Simulation summary

Task: estimate the r2SCAN+SOC result for Pb on the Nb site (Pb_{Nb}) in A15 IrNb3 (1 of 24 replaced) (remark: doubtful: it includes the strain energy of another functional's geometry).
Answer: substitution energy 1.87 eV

Q: What does hybrid DFT (HSE06) give for Au on the Ge site (Au_{Ge}) in GeBi2Te4 (R-3m, No. 166) (1 of 4 replaced) (remark: doubtful: it includes the strain energy of another functional's geometry)?
A: The substitution energy is 0.82 eV.

Q: What does hybrid DFT (HSE06) give for Hf substituting for Nb in Ta5NbC6 (P-3m1) (1 in 4)?
A: The substitution energy is -0.82 eV.

Task: estimate the r2SCAN+D3(BJ)-ATM result for S on the O site (S_{O}) (site 2 of 6) in LaCa4B3O10 (Cm, No. 8) (1 of 20 replaced).
Answer: substitution energy 3.80 eV

Task: estimate the PET-OMat-S (machine-learned potential) result for Ni on the Zn site (Ni_{Zn}) in Ga2ZnIr3 (P4/mmm, No. 123) (1 of 4 replaced).
Answer: substitution energy 0.88 eV

Task: estimate the r2SCAN+rVV10 result for Ni on the Co site (Ni_{Co}) in CoMnV6 (P4/mmm, No. 123) (1 of 4 replaced).
Answer: substitution energy 0.18 eV

Q: What does r2SCAN+rVV10 give for Sb on the Li site (Sb_{Li}) in antifluorite Li2O (1 of 16 replaced)?
A: The substitution energy is 6.29 eV.

Task: estimate the DFT (PBEsol) result for Ge on the In site (Ge_{In}) in AlIn2Sc3 (P4/mmm, No. 123) (1 of 8 replaced).
Answer: substitution energy -0.16 eV

Task: estimate the hybrid DFT (HSE06) result for In on the Ti site (In_{Ti}) (site 3 of 3) in Ti3Li2O7 (P21/m, No. 11) (1 of 12 replaced) (remark: doubtful: it includes the strain energy of another functional's geometry).
Answer: substitution energy 7.57 eV

Task: estimate the DFT-LDA result for Sn substituting for As (next to 4 Al) in GaAl3PAs3 (Amm2) (1 in 18) (remark: doubtful: it includes the strain energy of another functional's geometry).
Answer: substitution energy 2.53 eV

Q: What does WC give for S on the P site (S_{P}) in Al3CuP2Se2 (P-4m2, No. 115) (1 of 8 replaced) (remark: doubtful: it includes the strain energy of another functional's geometry)?
A: The substitution energy is 0.20 eV.

Task: estimate the rVV10 result for Ga substituting for Cu (site 1 of 2) in Cu3PSe4 (Pmn21) (1 in 12) (remark: doubtful: it includes the strain energy of another functional's geometry).
Answer: substitution energy 0.28 eV

Q: What does PBEsol+D3 give for Ag substituting for Hg in HgZn3Se4 (P3m1) (1 in 4) (remark: doubtful: it includes the strain energy of another functional's geometry)?
A: The substitution energy is 0.47 eV.

Q: What does TM give for Zn on the Ga site (Zn_{Ga}) (site 6 of 6) in Ga6NP2As3 (Pm, No. 6) (1 of 12 replaced) (remark: doubtful: it includes the strain energy of another functional's geometry)?
A: The substitution energy is 0.88 eV.

Task: estimate the DFT (PBEsol) result for Hg on the Zn site (Hg_{Zn}) in ZnAg2SiO4 (Pc, No. 7) (1 of 4 replaced).
Answer: substitution energy 2.75 eV

Task: estimate the DFT (PBEsol) result for Ag on the Au site (Ag_{Au}) in AuSr2Ge3 (Fmmm, No. 69) (1 of 4 replaced).
Answer: substitution energy 0.67 eV

Q: What does hybrid DFT (HSE06) give for Si on the As site (Si_{As}) (site 2 of 3) in AlGa2As3 (C2, No. 5) (1 of 24 replaced) (remark: doubtful: it includes the strain energy of another functional's geometry)?
A: The substitution energy is 2.15 eV.

Q: What does MACE-MPA-0 (machine-learned potential) give for Si on the C site (Si_{C}) (next to 6 Ti) in Ga2TaTi3C2 (P3m1, No. 156) (1 of 8 replaced)?
A: The substitution energy is 3.44 eV.

Task: estimate the r2SCAN+SOC result for Nb on the Ta site (Nb_{Ta}) (next to 2 Ir and 6 W) in IrW3Ta4 (Pmmm, No. 47) (1 of 16 replaced) (remark: doubtful: it includes the strain energy of another functional's geometry).
Answer: substitution energy 0.21 eV

Task: estimate the DFT (r2SCAN) result for Ag on the Cu site (Ag_{Cu}) in SnCuBa (P-6m2, No. 187) (1 of 8 replaced).
Answer: substitution energy -0.25 eV

Q: What does MACE-MPA-0 (machine-learned potential) give for Sn on the Ge site (Sn_{Ge}) in PtCaGe (P31m, No. 157) (1 of 9 replaced)?
A: The substitution energy is -0.17 eV.

Task: estimate the SG4 result for Bi on the Sn site (Bi_{Sn}) (5-fold site) in Sn2AuNiLa (Cmme, No. 67) (1 of 12 replaced) (remark: doubtful: it includes the strain energy of another functional's geometry).
Answer: substitution energy 0.56 eV

Task: estimate the DFT (PBEsol) result for substitutional bismuth on the aluminum site in B2 AlRu (Pm-3m) (1/16 substitution).
Answer: substitution energy 2.66 eV

Task: estimate the DFT (r2SCAN) result for As on the Ge site (As_{Ge}) in NiPdGe (P4/nmm, No. 129) (1 of 8 replaced).
Answer: substitution energy 0.40 eV

Q: What does DFT (r2SCAN) give for Ga on the Fe site (Ga_{Fe}) in beta-FeLiPO4 (1 of 4 replaced) (remark: doubtful: the reference from which the result counts may be unsound)?
A: The substitution energy is 1.11 eV.

Q: What does OFR2 give for Rh on the Te site (Rh_{Te}) in hexagonal GaTe (P63/mmc, No. 194) (1 of 16 replaced) (remark: doubtful: it includes the strain energy of another functional's geometry)?
A: The substitution energy is 2.43 eV.

Task: estimate the r2SCAN+D3(BJ) result for Ge substituting for Al in H6AlO4I (C2/c) (1 in 4).
Answer: substitution energy 6.45 eV

Q: What does MACE-MPA-0 (machine-learned potential) give for N on the C site (N_{C}) (next to 5 Hf and 1 Mo) in MoHf3C4 (P-1, No. 2) (1 of 16 replaced)?
A: The substitution energy is -1.98 eV.

Task: estimate the DFT (PBEsol) result for Pb on the In site (Pb_{In}) in In2CoTi6 (P-62m, No. 189) (1 of 6 replaced).
Answer: substitution energy -0.01 eV

Task: estimate the DFT-LDA result for S on the Te site (S_{Te}) (next to 1 Ga and 2 In) in ordered In0.125Ga0.875Te0.25Se0.75 (P1, No. 1) (1 of 4 replaced) (remark: doubtful: it includes the strain energy of another functional's geometry).
Answer: substitution energy -1.06 eV

Task: estimate the SOGGA result for Ga on the Ti site (Ga_{Ti}) in B11 AuTi (P4/nmm, No. 129) (1 of 16 replaced).
Answer: substitution energy 0.51 eV

Q: What does r2SCAN+D3(BJ)-ATM give for P on the O site (P_{O}) (next to 2 Ru) in Ru2ZrBa3O9 (P63/mmc, No. 194) (1 of 18 replaced)?
A: The substitution energy is 4.53 eV.